{"compound": "In cluster (n = 6) deposited on α-cristobalite SiO2(101) with 4.9 Q³ (single) silanols per nm²", "system": "energetically preferred 3D or upright adsorption geometry", "method": "r²SCAN+rVV10", "minimum In–In distance within the cluster [Å]": 2.83, "shortest bond length to surface H [Å]": 2.93, "sum of the Bader charges of the cluster atoms [e]": 0.23, "net spin magnetisation of the cluster by Hirshfeld partitioning [μB]": 0.0, "adhesion energy of the cluster to the support, without cluster relaxation energy (positive = attractive) [eV]": 0.92}
{"compound": "amorphous InGaZnO4 of low density (5.24 g/cm³)", "system": "O atom (bonded to 2 In and 1 Zn; 2.28 Å from the defect) at interstitial H (charge +1; as a hydroxyl; nearest metals In at 2.6 Å, In at 2.7 Å, In at 2.7 Å, Zn at 2.7 Å and Zn at 3.6 Å)", "method": "DFT (r2SCAN)", "remark": "not checked against measurements; a learned potential made the glass; without the cell's charged background, about 0.2 eV higher per unit of positive charge; with the core hole its sign may differ", "initial-state O 1s binding energy relative to the average for oxygen in the defect-free film [eV]": -0.20, "initial-state chemical shift of the O 1s XPS binding energy from the same atom's defect-free value [eV]": 0.35}